Relaxed structures from a DFT study of interstitial H near the interface of orthorhombic HfO2(100) on amorphous SiO2

They can include metastable forms and reference structures, such as a clean host or a free molecule. Learned potentials proposed many of the starting structures, and made any amorphous part.

A periodic cell (HHf50O174Si37, charge -1), relaxed in r2SCAN:
262
Lattice="11.2608 0 0 0.0512 11.2991 0 0 0 25.829" pbc="T T T"
O 6.392 1.187 0.058
O 2.829 5.986 0.148
O 9.194 1.827 0.179
O 4.864 7.6 0.186
O 4.841 4.159 0.345
O 0.298 6.729 0.294
O 7.164 8.755 0.332
O 2.402 10.887 0.365
Hf 9.021 3.997 0.804
Hf 2.382 1.818 0.936
Hf 1.041 4.925 0.926
Hf 6.837 10.762 1.037
Hf 11.245 8.569 1.12
Hf 3.545 9.287 1.061
Hf 5.899 2.812 1.253
Hf 4.592 5.844 1.269
Hf 10.368 0.613 1.381
Hf 8.201 7.33 1.387
O 4.192 1.627 1.772
O 10.829 3.6 1.765
O 6.532 6.164 1.829
O 8.726 10.661 1.787
O 1.834 8.389 1.855
O 5.385 10.042 2.305
O 0.923 1.071 2.406
O 7.666 3.328 2.37
O 1.987 3.383 2.416
O 8.85 5.574 2.546
O 9.922 7.885 2.507
O 6.485 1.021 2.635
O 3.191 5.553 2.643
O 4.138 7.881 2.624
O 10.998 10.176 2.61
O 0.702 6.054 2.914
O 5.27 4.017 2.994
O 3.03 10.648 2.965
O 9.738 1.594 3.078
O 7.521 8.486 3.056
Hf 4.625 0.498 3.508
Hf 0.237 2.824 3.56
Hf 7.026 5.091 3.588
Hf 2.402 7.277 3.574
Hf 9.22 9.644 3.655
Hf 5.646 8.553 3.898
Hf 1.256 10.819 3.913
Hf 7.893 1.798 3.961
Hf 3.416 4.031 3.974
Hf 10.246 6.263 3.965
O 3.48 1.924 4.423
O 10.282 4.195 4.483
O 5.783 6.482 4.451
O 1.233 8.73 4.462
O 8.045 11.034 4.498
O 0.494 1.266 4.967
O 7.253 3.545 5.011
O 9.525 8.057 5.021
O 5.037 10.306 4.96
O 2.724 5.787 5.087
O 1.66 3.513 5.194
O 8.421 5.791 5.179
O 3.91 8.04 5.207
O 10.661 10.326 5.204
O 6.135 1.287 5.256
O 9.106 2.003 5.725
O 4.635 4.228 5.699
O 0.159 6.488 5.698
O 6.89 8.778 5.682
O 2.428 11.015 5.682
Hf 2.286 1.767 6.214
Hf 9.054 4.056 6.239
Hf 4.544 6.314 6.219
Hf 0.058 8.584 6.209
Hf 6.809 10.841 6.223
Hf 10.309 0.613 6.548
Hf 8.075 7.387 6.543
Hf 5.822 2.856 6.61
Hf 1.347 5.096 6.614
Hf 3.628 9.623 6.552
O 4.095 1.719 7.149
O 10.876 3.939 7.135
O 6.382 6.187 7.081
O 1.897 8.5 7.096
O 8.623 10.771 7.13
O 0.811 1.122 7.544
O 9.85 7.921 7.604
O 5.375 10.195 7.606
O 7.593 3.416 7.674
O 3.134 5.625 7.655
O 8.736 5.651 7.799
O 4.252 7.931 7.812
O 10.986 10.16 7.767
O 6.485 1.142 7.915
O 1.965 3.363 7.905
O 0.748 6.22 8.322
O 7.487 8.51 8.317
O 3.05 10.764 8.336
O 9.72 1.722 8.397
O 5.223 3.919 8.399
Hf 2.481 7.389 8.824
Hf 9.176 9.694 8.823
Hf 4.702 0.631 8.901
Hf 0.161 2.86 8.897
Hf 6.905 5.19 8.859
Hf 10.153 6.395 9.139
Hf 1.203 10.779 9.096
Hf 5.664 8.662 9.241
Hf 7.879 1.912 9.296
Hf 3.397 4.016 9.303
O 1.193 8.72 9.623
O 5.654 6.562 9.651
O 10.267 4.321 9.802
O 3.494 1.937 9.947
O 8.21 11.203 9.912
O 0.612 1.212 10.066
O 2.695 5.805 10.217
O 9.545 8.135 10.198
O 5.116 10.423 10.205
O 10.648 10.337 10.307
O 7.254 3.697 10.37
O 8.361 5.949 10.356
O 3.847 8.16 10.49
O 6.135 1.448 10.57
O 1.584 3.517 10.617
O 6.942 8.908 10.936
O 4.612 4.281 11.02
O 11.238 6.535 10.995
O 9.088 2.193 11.117
O 2.24 10.81 11.08
Hf 4.422 6.373 11.394
Hf 0.11 8.634 11.395
Hf 2.145 1.549 11.475
Hf 8.992 4.257 11.45
Hf 9.935 0.406 11.625
Hf 6.692 10.923 11.609
Hf 1.2 5.242 11.823
Hf 8.191 7.533 11.8
Hf 5.875 3.043 12.063
O 6.343 6.327 12.117
Hf 3.33 9.468 12.243
O 1.798 8.212 12.268
O 10.784 3.97 12.504
O 8.424 11.028 12.536
O 0.264 1.472 12.578
O 2.983 5.784 12.789
O 3.452 1.016 12.925
O 8.747 5.785 12.947
O 9.849 8.166 12.856
O 10.956 10.292 12.886
O 5.152 10.353 13.026
O 6.072 1.261 13.076
O 4.585 7.711 13.123
O 7.441 3.781 13.192
O 1.845 3.256 13.302
Si 0.229 2.845 13.414
Si 6.067 7.193 13.529
O 7.26 8.234 13.517
O 4.515 3.419 13.55
Si 4.773 0.51 13.732
O 0.779 5.842 13.751
Si 10.3 9.272 13.981
Si 7.79 5.132 14.108
O 2.712 9.86 14.122
Si 2.264 6.117 14.281
Si 3.149 3.503 14.37
O 6.446 5.975 14.579
O 10.833 2.616 14.836
O 0.31 8.72 14.802
O 2.884 4.891 15.148
O 2.538 7.437 15.147
Si 1.888 8.927 15.13
O 9.184 9.641 15.102
O 4.774 0.674 15.363
O 2.893 2.363 15.493
O 8.672 4.983 15.457
O 0.352 0.312 15.937
Si 10.976 1.763 16.211
Si 4.153 1.833 16.351
O 9.441 7.384 16.384
O 5.138 3.138 16.513
Si 9.195 8.979 16.601
O 1.831 9.549 16.65
Si 9.383 5.798 16.678
O 9.5 1.51 16.834
O 10.808 5.088 16.995
Si 0.589 10.478 17.108
O 0.579 2.694 17.213
O 7.553 3.115 17.417
O 10.461 9.656 17.371
O 7.812 9.236 17.458
Si 6.065 3.616 17.757
O 3.733 1.389 17.864
Si 8.738 2.251 18.062
Si 11.15 3.896 18.054
O 6.102 5.203 18.138
O 8.632 5.612 18.081
O 0.848 0.038 18.45
O 9.834 3.228 18.755
Si 7.132 8.987 18.941
O 5.549 2.799 19.043
Si 7.349 5.861 18.995
O 8.082 1.206 19.095
O 0.878 4.402 19.2
O 5.515 9.107 19.219
Si 4.281 1.853 19.343
O 7.371 7.436 19.3
O 1.457 6.938 19.666
Si 0.404 10.947 19.939
O 0.633 9.367 20.013
O 7.825 10.026 19.977
O 10.123 11.252 20.141
O 4.77 0.557 20.152
Si 8.499 0.15 20.252
Si 1.308 5.461 20.313
O 3.305 2.649 20.388
O 7.49 5.097 20.403
O 3.153 8.815 20.502
Si 1.632 8.264 20.58
Si 4.768 8.831 20.656
O 2.751 5.109 20.92
O 1.143 0.462 21.065
O 5.17 4.244 21.239
O 5.241 7.438 21.34
Si 3.634 3.877 21.437
O 0.259 5.523 21.554
Si 4.784 0.222 21.748
O 8.196 0.746 21.72
Si 6.669 4.575 21.695
O 5.203 9.954 21.746
O 1.071 7.945 22.072
O 7.427 3.261 22.22
O 3.344 0.427 22.396
Si 1.769 0.666 22.526
O 5.802 1.179 22.545
Si 7.338 1.717 22.724
O 6.519 5.726 22.828
Si 0.466 6.594 22.767
Si 5.482 6.971 22.88
O 3.41 3.671 23.033
O 1.431 2.142 23.098
O 4.078 6.663 23.607
O 10.353 6.713 23.604
O 1.244 10.889 23.605
O 6.209 8.145 23.744
O 1.615 6.17 23.801
Si 2.531 2.838 24.113
Si 2.808 6.925 24.628
H 8.834 10.634 24.748
O 3.299 1.7 24.938
Si 7.795 1.645 25.045
O 8.038 11.115 24.996
O 2.595 8.453 25.112
Si 10.118 6.391 25.201
Si 5.843 8.616 25.226
Si 1.119 11.059 25.195
O 10.623 4.739 25.432
O 7.413 3.294 25.546
O 1.872 3.553 25.465
O 5.145 10.043 25.529
O 0.558 1.223 25.713
O 8.579 5.843 25.751
O 9.617 7.953 25.776
O 11.104 10.216 25.777

A periodic cell (HHf50O174Si37, charge +1), relaxed in HSE06:
262
Lattice="11.2608 0 0 0.0512 11.2991 0 0 0 25.829" pbc="T T T"
O 9.674 7.973 0.011
O 6.72 1.092 0.134
O 2.897 6.003 0.141
O 11.188 10.228 0.056
O 4.949 7.668 0.227
O 9.296 1.907 0.279
O 0.384 6.783 0.321
O 7.253 8.858 0.26
O 2.507 10.958 0.317
O 4.907 4.167 0.402
Hf 9.115 4.119 0.958
Hf 1.134 5.002 1.012
Hf 2.352 1.824 1.062
Hf 3.564 9.288 1.084
Hf 11.263 8.574 1.205
Hf 4.636 5.88 1.291
Hf 6.818 10.695 1.252
Hf 10.415 0.613 1.437
Hf 5.905 2.816 1.352
Hf 8.211 7.382 1.391
O 4.227 1.613 1.738
O 8.765 10.725 1.742
O 10.909 3.689 1.846
O 6.574 6.197 1.868
O 1.873 8.448 1.893
O 0.95 1.089 2.443
O 7.688 3.328 2.419
O 5.318 10.05 2.377
O 2.03 3.363 2.46
O 3.177 5.549 2.616
O 8.875 5.592 2.567
O 4.162 7.864 2.639
O 9.896 7.907 2.557
O 6.461 1.025 2.709
O 10.997 10.199 2.675
O 0.722 6.118 2.916
O 5.298 4.029 3.008
O 7.494 8.649 2.972
O 3.02 10.711 2.982
O 9.778 1.628 3.106
Hf 4.606 0.51 3.594
Hf 0.25 2.844 3.64
Hf 7.053 5.104 3.64
Hf 2.436 7.296 3.616
Hf 9.248 9.658 3.718
Hf 7.925 1.813 4.021
Hf 3.44 4.062 4.018
Hf 10.269 6.288 4.021
Hf 5.654 8.555 3.955
Hf 1.274 10.82 3.986
O 3.512 1.973 4.444
O 10.313 4.233 4.516
O 5.818 6.503 4.468
O 1.265 8.749 4.492
O 8.082 11.064 4.518
O 0.527 1.276 5.005
O 7.283 3.564 5.044
O 9.543 8.077 5.046
O 5.061 10.32 4.995
O 2.759 5.803 5.092
O 1.685 3.534 5.209
O 8.452 5.811 5.192
O 3.939 8.052 5.229
O 10.693 10.334 5.248
O 6.174 1.298 5.298
O 9.148 2.029 5.739
O 4.67 4.253 5.709
O 0.198 6.516 5.704
O 6.936 8.796 5.663
O 2.482 11.048 5.694
Hf 2.308 1.792 6.264
Hf 9.073 4.075 6.289
Hf 4.567 6.325 6.267
Hf 0.083 8.597 6.264
Hf 6.836 10.854 6.267
Hf 10.327 0.628 6.605
Hf 8.091 7.402 6.589
Hf 3.65 9.639 6.603
Hf 5.842 2.869 6.655
Hf 1.367 5.112 6.651
O 6.409 6.206 7.098
O 1.925 8.528 7.121
O 4.123 1.737 7.171
O 10.906 3.964 7.155
O 8.65 10.788 7.154
O 0.842 1.133 7.568
O 9.874 7.927 7.622
O 5.404 10.203 7.626
O 7.618 3.425 7.696
O 3.152 5.645 7.665
O 8.753 5.666 7.809
O 4.275 7.943 7.828
O 11.005 10.174 7.798
O 6.507 1.155 7.937
O 1.994 3.378 7.903
O 0.777 6.242 8.326
O 7.51 8.53 8.313
O 3.08 10.779 8.35
O 9.751 1.739 8.403
O 5.247 3.94 8.406
Hf 4.735 0.636 8.933
Hf 0.195 2.869 8.925
Hf 6.93 5.193 8.893
Hf 2.511 7.398 8.859
Hf 9.202 9.698 8.861
Hf 1.234 10.776 9.134
Hf 10.181 6.39 9.167
Hf 7.912 1.911 9.331
Hf 3.424 4.014 9.335
Hf 5.692 8.666 9.276
O 1.219 8.726 9.637
O 5.687 6.573 9.666
O 10.285 4.326 9.803
O 8.252 11.213 9.934
O 3.529 1.948 9.964
O 0.644 1.216 10.078
O 2.733 5.811 10.229
O 9.572 8.133 10.208
O 5.155 10.43 10.218
O 10.678 10.337 10.33
O 7.285 3.697 10.379
O 8.39 5.947 10.368
O 3.882 8.164 10.501
O 6.17 1.446 10.587
O 1.61 3.527 10.591
O 6.985 8.917 10.934
O 4.646 4.288 11.029
O 11.274 6.537 10.991
O 9.12 2.196 11.123
O 2.266 10.809 11.091
Hf 4.452 6.379 11.415
Hf 0.134 8.63 11.414
Hf 2.175 1.543 11.486
Hf 9.017 4.256 11.469
Hf 6.716 10.921 11.64
Hf 9.957 0.404 11.652
Hf 1.242 5.252 11.83
Hf 8.214 7.531 11.818
Hf 5.899 3.035 12.082
O 6.37 6.338 12.13
O 1.826 8.203 12.269
Hf 3.345 9.465 12.29
O 10.828 3.976 12.48
O 0.296 1.476 12.58
O 8.445 11.042 12.555
O 3.02 5.787 12.803
O 3.473 0.991 12.926
O 9.88 8.155 12.855
O 10.972 10.282 12.9
O 8.769 5.782 12.952
O 5.176 10.35 13.042
O 6.087 1.255 13.091
O 4.613 7.716 13.131
O 1.907 3.268 13.227
O 7.465 3.787 13.186
Si 0.295 2.865 13.382
Si 6.093 7.202 13.543
O 7.282 8.241 13.516
O 4.545 3.401 13.554
Si 4.79 0.503 13.745
O 0.816 5.827 13.748
Si 10.325 9.252 13.989
Si 7.806 5.134 14.11
O 2.729 9.836 14.157
Si 2.292 6.102 14.294
Si 3.171 3.493 14.352
O 6.471 5.982 14.583
O 11.009 2.677 14.837
O 0.331 8.7 14.807
O 2.901 4.866 15.146
O 9.195 9.593 15.095
O 2.558 7.415 15.168
Si 1.902 8.9 15.16
O 4.76 0.662 15.372
O 2.854 2.33 15.437
O 8.688 4.969 15.447
O 0.39 0.291 15.949
Si 11.041 1.761 16.164
Si 4.09 1.81 16.331
O 9.493 7.344 16.408
O 5.035 3.133 16.508
O 9.49 1.564 16.566
Si 9.199 8.931 16.587
Si 9.392 5.761 16.683
O 1.819 9.51 16.679
O 10.788 5.012 17.02
Si 0.581 10.453 17.116
O 0.565 2.628 17.278
O 7.47 3.054 17.285
O 7.777 9.139 17.387
O 10.434 9.657 17.369
Si 6.015 3.564 17.715
O 3.658 1.38 17.843
Si 8.679 2.159 17.82
Si 11.057 3.806 18.077
O 6.07 5.135 18.121
O 8.607 5.559 18.064
O 0.893 11.291 18.471
O 8.07 0.932 18.661
O 9.709 3.092 18.661
Si 7.084 8.9 18.857
O 5.537 2.734 19.018
Si 7.316 5.793 18.96
O 7.277 7.361 19.249
O 5.477 9.083 19.166
Si 4.219 1.856 19.302
O 0.677 4.316 19.305
O 1.244 6.904 19.643
O 7.844 9.902 19.875
Si 0.352 10.938 19.945
Si 8.449 0.068 19.961
O 4.643 0.556 20.141
O 0.55 9.364 20.077
O 10.078 11.292 20.124
O 3.269 2.686 20.345
Si 1.158 5.438 20.32
O 7.466 5.057 20.386
O 3.086 8.703 20.367
Si 1.55 8.218 20.537
Si 4.69 8.782 20.57
O 2.647 5.141 20.848
O 1.087 0.456 21.09
O 7.923 0.861 21.242
O 5.083 4.359 21.183
O 5.203 7.441 21.32
Si 3.563 3.942 21.353
O 0.208 5.498 21.636
Si 4.683 0.183 21.707
Si 6.588 4.623 21.66
O 5.037 9.915 21.686
O 1.096 7.915 22.067
O 7.214 3.259 22.235
Si 7.233 1.669 22.408
O 3.298 0.464 22.473
Si 1.699 0.652 22.542
O 5.732 1.07 22.564
O 6.505 5.771 22.802
Si 0.476 6.601 22.798
Si 5.48 7.025 22.861
O 3.331 3.716 22.96
O 1.401 2.118 23.178
O 4.105 6.698 23.628
O 1.224 10.882 23.645
O 10.386 6.745 23.664
O 6.189 8.219 23.721
O 8.096 1.417 23.757
O 1.64 6.194 23.828
Si 2.496 2.921 24.074
H 3.911 1.095 24.424
Si 2.837 6.954 24.631
O 3.463 1.819 24.877
O 2.666 8.477 25.142
Si 5.883 8.688 25.216
Si 1.152 11.062 25.234
Si 7.924 1.932 25.25
Si 10.19 6.429 25.254
O 1.973 3.506 25.517
O 10.7 4.791 25.533
O 7.445 3.428 25.622
O 5.214 10.121 25.583
O 0.625 1.238 25.751
O 8.649 5.879 25.802

A periodic cell (HHf50O174Si37, net moment 1 μB), relaxed in HSE06:
262
Lattice="11.2608 0 0 0.0512 11.2991 0 0 0 25.829" pbc="T T T"
O 9.679 7.95 0.016
O 11.201 10.197 0.046
O 2.896 5.997 0.137
O 6.928 0.935 0.166
O 4.948 7.64 0.221
O 7.269 8.812 0.233
O 9.384 1.914 0.255
O 0.388 6.772 0.321
O 4.947 4.231 0.364
O 2.5 10.92 0.362
Hf 9.106 4.088 0.947
Hf 2.337 1.814 1.044
Hf 1.147 5.001 1.025
Hf 3.574 9.271 1.079
Hf 5.867 2.731 1.194
Hf 11.26 8.556 1.212
Hf 4.629 5.864 1.315
Hf 6.857 10.602 1.304
Hf 10.435 0.591 1.429
Hf 8.212 7.362 1.392
O 4.186 1.601 1.753
O 8.819 10.681 1.764
O 10.902 3.7 1.86
O 6.563 6.238 1.894
O 1.873 8.428 1.89
O 0.938 1.08 2.449
O 7.694 3.315 2.401
O 5.279 10.036 2.395
O 2.014 3.345 2.475
O 3.091 5.541 2.583
O 8.86 5.588 2.57
O 9.873 7.907 2.565
O 6.452 0.994 2.699
O 4.154 7.839 2.652
O 11.026 10.175 2.684
O 0.688 6.143 2.932
O 7.467 8.719 2.932
O 5.246 4.096 2.974
O 3.007 10.699 3.018
O 9.773 1.611 3.099
Hf 4.598 0.511 3.578
Hf 0.235 2.836 3.633
Hf 7.021 5.075 3.602
Hf 2.411 7.292 3.607
Hf 9.255 9.669 3.709
Hf 7.904 1.816 3.981
Hf 3.429 4.058 3.989
Hf 10.241 6.284 4.02
Hf 5.636 8.553 3.953
Hf 1.272 10.82 3.992
O 3.505 1.973 4.457
O 10.304 4.229 4.523
O 5.819 6.505 4.482
O 1.259 8.747 4.506
O 8.078 11.066 4.517
O 0.518 1.274 5.013
O 7.264 3.554 5.034
O 9.528 8.074 5.047
O 5.052 10.32 5.003
O 2.756 5.799 5.082
O 1.668 3.534 5.216
O 8.433 5.802 5.198
O 3.931 8.053 5.238
O 6.161 1.297 5.292
O 10.679 10.333 5.253
O 9.135 2.028 5.73
O 4.658 4.25 5.708
O 0.184 6.515 5.712
O 6.933 8.796 5.659
O 2.467 11.048 5.719
Hf 6.83 10.856 6.249
Hf 2.301 1.795 6.258
Hf 9.062 4.068 6.274
Hf 4.563 6.318 6.251
Hf 0.075 8.593 6.259
Hf 10.316 0.632 6.593
Hf 5.833 2.868 6.639
Hf 1.358 5.111 6.638
Hf 8.081 7.396 6.577
Hf 3.646 9.639 6.598
O 6.398 6.21 7.107
O 1.915 8.529 7.127
O 4.114 1.74 7.178
O 10.894 3.966 7.159
O 8.64 10.791 7.157
O 0.828 1.137 7.572
O 9.862 7.928 7.623
O 5.4 10.205 7.627
O 7.605 3.427 7.693
O 3.141 5.645 7.661
O 8.744 5.665 7.813
O 4.266 7.945 7.836
O 10.996 10.174 7.798
O 6.5 1.157 7.936
O 1.985 3.379 7.906
O 0.768 6.242 8.329
O 7.502 8.53 8.316
O 9.739 1.743 8.404
O 5.24 3.944 8.406
O 3.075 10.779 8.36
Hf 4.727 0.637 8.926
Hf 0.186 2.87 8.917
Hf 6.922 5.195 8.884
Hf 2.501 7.399 8.85
Hf 9.193 9.699 8.852
Hf 1.224 10.78 9.125
Hf 10.173 6.393 9.159
Hf 7.901 1.915 9.321
Hf 3.418 4.019 9.324
Hf 5.684 8.669 9.268
O 1.215 8.731 9.64
O 5.682 6.576 9.671
O 10.281 4.329 9.808
O 8.246 11.216 9.936
O 3.524 1.951 9.965
O 0.636 1.217 10.079
O 2.729 5.812 10.227
O 9.566 8.135 10.208
O 5.151 10.432 10.22
O 10.67 10.339 10.328
O 7.279 3.699 10.38
O 8.384 5.949 10.369
O 3.875 8.167 10.508
O 6.164 1.45 10.586
O 1.603 3.529 10.592
O 6.979 8.92 10.938
O 4.64 4.29 11.028
O 11.269 6.542 10.991
O 9.113 2.2 11.124
O 2.261 10.813 11.093
Hf 4.45 6.381 11.41
Hf 0.128 8.634 11.408
Hf 2.17 1.547 11.479
Hf 9.013 4.258 11.464
Hf 9.95 0.409 11.645
Hf 6.713 10.925 11.634
Hf 1.237 5.253 11.822
Hf 8.209 7.534 11.813
Hf 5.896 3.04 12.073
O 6.367 6.337 12.132
O 1.818 8.212 12.274
Hf 3.342 9.468 12.278
O 10.822 3.979 12.483
O 0.289 1.479 12.581
O 8.441 11.046 12.556
O 3.013 5.791 12.798
O 3.469 1.001 12.926
O 9.874 8.159 12.855
O 10.965 10.288 12.899
O 8.767 5.785 12.951
O 5.17 10.355 13.04
O 6.084 1.26 13.088
O 4.611 7.715 13.134
O 1.906 3.27 13.225
O 7.461 3.789 13.188
Si 0.294 2.868 13.38
Si 6.091 7.202 13.543
O 7.28 8.24 13.519
O 4.543 3.408 13.553
Si 4.786 0.51 13.74
O 0.809 5.83 13.744
Si 10.321 9.257 13.986
Si 7.805 5.137 14.108
O 2.73 9.841 14.153
Si 3.169 3.497 14.348
Si 2.285 6.106 14.287
O 6.47 5.983 14.586
O 11.023 2.682 14.841
O 0.329 8.707 14.804
O 2.896 4.871 15.141
O 9.195 9.595 15.098
O 2.552 7.417 15.163
Si 1.901 8.905 15.152
O 4.763 0.674 15.368
O 2.854 2.338 15.44
O 8.688 4.977 15.447
O 0.394 0.295 15.961
Si 11.044 1.765 16.166
Si 4.097 1.823 16.33
O 9.502 7.346 16.41
O 5.035 3.153 16.496
O 9.488 1.576 16.553
Si 9.205 8.934 16.59
Si 9.394 5.763 16.684
O 1.823 9.51 16.674
O 10.787 5.008 17.02
Si 0.591 10.454 17.125
O 0.562 2.627 17.288
O 7.471 3.077 17.263
O 7.781 9.136 17.388
O 10.442 9.658 17.369
Si 6.017 3.591 17.7
O 3.68 1.391 17.843
Si 8.667 2.168 17.803
Si 11.051 3.805 18.084
O 6.077 5.163 18.104
O 8.613 5.566 18.069
O 0.919 11.28 18.483
O 8.042 0.939 18.624
O 9.698 3.091 18.656
Si 7.074 8.901 18.855
O 5.544 2.771 19.006
Si 7.32 5.802 18.965
O 5.462 9.055 19.146
Si 4.25 1.86 19.305
O 0.668 4.316 19.311
O 7.298 7.37 19.262
O 1.261 6.894 19.655
Si 8.43 0.084 19.931
O 7.803 9.926 19.869
Si 0.343 10.934 19.951
O 10.059 11.269 20.044
O 4.725 0.564 20.116
O 0.547 9.358 20.079
Si 1.163 5.428 20.335
O 3.29 2.669 20.352
O 7.455 5.05 20.381
O 3.082 8.706 20.374
Si 1.548 8.216 20.548
Si 4.688 8.777 20.566
O 2.644 5.108 20.863
O 1.01 0.462 21.126
O 7.952 0.907 21.206
O 5.086 4.345 21.203
O 5.197 7.433 21.31
Si 3.568 3.916 21.382
O 0.203 5.496 21.639
Si 4.709 0.186 21.691
Si 6.592 4.617 21.671
O 5.061 9.914 21.663
O 1.081 7.913 22.072
O 7.235 3.265 22.247
O 3.288 0.458 22.354
Si 7.259 1.67 22.407
Si 1.714 0.644 22.548
O 5.766 1.061 22.543
O 6.514 5.78 22.795
Si 0.47 6.595 22.808
Si 5.473 7.022 22.855
O 3.337 3.699 22.985
O 1.416 2.1 23.201
O 4.098 6.684 23.61
O 1.275 10.85 23.646
O 8.157 1.386 23.723
O 10.379 6.732 23.669
O 6.169 8.223 23.71
O 1.64 6.191 23.825
Si 2.51 2.898 24.111
Si 2.843 6.942 24.631
O 3.437 1.767 24.893
H 4.453 1.922 25.066
O 2.674 8.468 25.131
Si 8.003 1.867 25.234
Si 5.88 8.667 25.218
Si 1.183 11.023 25.235
Si 10.187 6.407 25.262
O 1.934 3.523 25.526
O 10.695 4.783 25.535
O 7.489 3.36 25.57
O 5.224 10.088 25.627
O 0.637 1.199 25.739
O 8.636 5.863 25.805
